DFT results

An Au substitutional (Au_{Si}) in Si (charge +1, spin 1, about Cs symmetry, nucleus: Si with 4 Si at 2.35 to 2.36 Å, 5.95 Å from the atom with the most spin, mean of 2 alike) was studied in PBEsol on HSE06 geometries (remark: the ground state is unsure; the isotropic part lacks core polarization), where its Fermi-contact hyperfine coupling a for silicon-29 equals -7.47 MHz and its axial component b of the ²⁹Si hyperfine tensor (A∥ = a + 2b) equals -1.83 MHz.